First-principles data

bare W(110) versus amorphous Si₃N₄ with 4.3 NH₂ and 4.3 NH per nm², initial uptake of tetrakis(dimethylamido)hafnium after the inhibitor 1,3-dimethylimidazol-2-ylidene (100 Pa; a layer with a one-molecule gap in each cell wherever it stays), 10 Pa precursor partial pressure
functional: transition-state theory on rev-vdW-DF2//r2SCAN+rVV10 (no better than guessing on published processes)
remark: this method missed its lab check on sticking probabilities; first steps on ideal surfaces, not a film's selectivity; one patch of a glass that a learned potential made; the slab has a lower form; this approach missed its lab check on selectivity; uptake on W(110) is rough
log10 of the uptake rate ratio of W(110) to Si₃N₄ at 150 °C: -4.5
log10 of the uptake rate ratio of W(110) to Si₃N₄ at 250 °C: -3.7
log10 of the uptake rate ratio of W(110) to Si₃N₄ at 350 °C: -3.1